First-principles data

Q: What does r2SCAN-D4/SMD//B3LYP-D4 with 12 explicit outer waters give for the reaction [Rh(H2O)6]³⁺ + C2H2N3⁻ ⇌ [Rh(C2H3N3)(OH)(H2O)4]²⁺ + H2O in aqueous solution (ligand, in any protonation state: 1,2,4-triazole) (remark: the same calculation in ωB97M-V/SMD missed its lab check; the method's mean absolute error on like measurements is 2.9 log units)?
A: The log10 of the association constant at 25 °C is 17.8.